DFT results

Calculations on Ta$_4$AgAu in P1 with PET-OMat-S (machine-learned potential) yield a mixing enthalpy with respect to C2/m Ta$_2$Au and C2/m Ta$_2$Ag of -2.408 meV atom⁻¹.